First-principles data

When K6PdTe2 (space group Immm, no. 71) is calculated with DFT-HSE06, the calculated least direct gap is 1.73 eV.